DFT results

crystal  case  functional  remark  result
fluorinated α-Al2O3(0001), with 15.3 F per nm²  ligand transfer F* + SiH2Cl2 → Cl* + SiH2FCl, which hands Cl to a top Al atom (originally bonded to 3 O and 3 F), 1.37 nm² cell  ωB97M-V//r²SCAN+rVV10  not checked against measurements; a surface atom is also pulled from its site; the product has a lower form  net reaction energy including product desorption, relative to the separated reactants 2.30 eV; desorption energy of the gaseous reaction product 0.61 eV
hydroxylated bixbyite In₂O₃(111) with 3.4×10¹⁴ cm⁻² bridging OH groups  reaction OH* + AcOH → OAc* + H2O (surface group's replacement), 1.78 nm² simulation cell  rev-vdW-DF2//r²SCAN+rVV10  not checked against measurements; no saddle was found; the barrier from the intact adsorbed state is unknown; the product isn't quite the equation's  maximum uphill energy along the full pathway through desorption, from any state to any later one 0.60 eV
Be-doped GaAlAs₂ (P-4m2, 3.12% of Al sites substituted, 3.4×10²⁰ cm⁻³)  ordered alloy supercell, periodic charge-neutral doping, pristine r2SCAN lattice constants, SOC not included  LAK on r²SCAN geometries  not checked against measurements  E_VBM − EF 0.120 eV; energy difference between the conduction band edge and the Fermi level (Ec − EF) 1.905 eV
O_i near the a-Al₂O₃/a-SiO₂ interface  amorphous SiO₂ side of interface 2, depth 0.7 Å, bound to 1 Al and 1 Si in the +1 charge state, 1 Al and 1 Si in the -2 state  HSE06  one site in one model  spin-only total magnetic moment of the supercell, charge state 0 0.00 μ_B; nearest-neighbor distance of the O atom, to O, charge state 0 1.475 Å; IAO-based partial atomic charge on O at total charge 0 -0.47 e